First-principles data

Al<sub>7</sub>P<sub>2</sub>As<sub>3</sub>Bi<sub>2</sub> [R3m] / DFT (r2SCAN) / density 4.320 g/cc / mean nearest-neighbour distance 2.463 Å / lattice parameter a 4.100 Å / c 70.77 Å / mean distance d<sub>avg</sub> of the 4 nearest atoms from the Bi site 2.651 Å
CuKS [P6<sub>3</sub>/mmc] / hybrid DFT (HSE06) / density 3.390 g/cc / mean nearest-neighbour distance 2.646 Å / lattice parameter a 4.004 Å / c 9.503 Å / mean distance d<sub>avg</sub> of the 3 nearest atoms from the Cu site 2.312 Å
Rb3Ag3Sb2 [R-3m] / DFT (r2SCAN) / density 5.030 g/cc / mean nearest-neighbour distance 3.135 Å / lattice parameter a 6.397 Å / c 23.01 Å / mean radius of the first coordination shell around the rubidium site 3.969 Å
Ga<sub>2</sub>MgS<sub>2</sub>Te<sub>2</sub> [C2] / DFT (r2SCAN) / density 4.201 g/cc / mean nearest-neighbour distance 2.419 Å / lattice parameter a 8.189 Å / lattice parameter b 10.83 Å / c 5.792 Å / angle between the a and c axes of the conventional cell 132.0 degrees